Computed values

Within HSE06 with spin–orbit coupling, As in a void of the film (site 3, with 4 Ti and 4 Si as neighbours) at a contact of amorphous Ti0.50Si0.50 on Si, sample 17 is found to have a segregation energy from the bulk of -0.39 eV and a shift of the electron barrier of 0.000 eV.
a Mo Σ13(510) CSL boundary was studied in r2SCAN meta-GGA, where its excess volume equals 0.236 Å and its specific resistance equals 0.576 fΩ m².
a (10-14) grain boundary in Ru, second form was studied in LDA (CP2K, unrelaxed, basis: double-ζ polarised, grid ry: 600, mesh ang: 28, reach ang: 12, transmission mesh ang: 130), where its specific resistance equals 0.51 fΩ m².
lithium hopping along the O-Si⁴⁺-O unit at site 30, with Si-O-Si bond angles of 153° and 157°, at the +1.0%-strained SiO2/Si(001) interface (model B, net charge +1) was studied in r2SCAN (CP2K, on a learned potential's structure, repeats: 2x1x1), where its migration barrier equals 0.3 eV.
As substituting for Ge in the film of an amorphous Ti0.50(Si,Ge)0.50 contact on Si0.5Ge0.5 (site 3, 1 Ti and 3 Ge neighbors, sample 11) was studied in r2SCAN (VASP, unrelaxed, k points: 4), where its segregation energy from the bulk equals -1.11 eV and its shift of the electron barrier equals -0.120 eV.
C substituting for Ge in the film of an amorphous Ti0.50(Si,Ge)0.50 contact on Si0.5Ge0.5 (site 1, 5 Ti and 1 Ge neighbors, sample 13) was studied in HSE06 with spin–orbit coupling, where its segregation energy from the bulk equals -0.6 eV and its shift of the electron barrier equals 0.206 eV.
Within HSE06 (VASP, unrelaxed), Al for Ge in plane 1 (site 4, with 3 Ti, 2 Ge and 1 Si as neighbours) at a contact of amorphous Ti0.50(Si,Ge)0.50 on Si0.5Ge0.5, sample 9 is found to have a segregation energy from the bulk of -0.65 eV and a shift of the electron barrier of 0.253 eV.
Within r2SCAN (our DFT code, unrelaxed), the boron dopant replacing germanium at site 3 of atomic plane 2 (coordinated by 1 Ge and 3 Si) at the interface between Si0.5Ge0.5 and amorphous Ti0.33(Si,Ge)0.67, sample 1 is found to have a segregation energy from the bulk of -0.1 eV and a shift of the electron barrier of 0.563 eV.
Ir Σ11(113) GB + P_Ir at the loose site was studied in r2SCAN (VASP, on a learned potential's structure, cutoff ev: 450, mesh ang: 32), where its segregation energy per defect equals -1.69 eV and its boundary energy equals -1.61 J/m².
Within HSE06 with spin–orbit coupling, a substitutional antimony impurity at the a-Ti0.33(Si,Ge)0.67-on-Si0.5Ge0.5 contact (sample 2, atomic plane 1, Si site 1, first shell of 2 Ge and 2 Si) is found to have a segregation energy from the bulk of -1.03 eV and a shift of the electron barrier of -0.300 eV.
Within kinetic Monte Carlo on r2SCAN (VASP), O/Pt(111) at +2% strain after exposure to 10 L of O2 at 450 K is found to have an oxygen coverage of 0.12 ML.
Mo Σ3(112) with substitutional O at one expanded GB site in a cell of 2 times the boundary area was studied in r2SCAN meta-GGA, where its segregation energy per defect equals -0.27 eV and its excess volume equals 0.616 Å.
P substituting for Si on the film side of the interface between Si and amorphous Ti0.50Si0.50 (sample 17, site 7, coordinated by 7 Ti and 2 Si) was studied in a tunnelling model on HSE06 with spin–orbit coupling, where its log10 of the contact resistivity in Ω cm² equals -8.77.
Within r2SCAN meta-GGA, a Σ11(113) Rh GB with B inserted interstitially at position 1 is found to have a segregation energy per defect of -0.71 eV, a boundary energy of -0.44 J/m², an excess volume of 0.485 Å and a specific resistance of 0.352 fΩ m².
the boron jump along the 148° Si(II)–O–Si(II) linkage (no. 23) in Si(001)/SiO2 interface model A at a strain of -1.2% was studied in HSE06 hybrid DFT, where its energy change in the hop equals -0.710 eV.
the insertion SiF(OH) + H3Si–OH → H3Si–SiF(OH)–OH was studied in CCSD(T) (PySCF, basis: cc-pV(T+d)Z, threshold: 3e-05), where its insertion barrier equals 38.59 kJ/mol.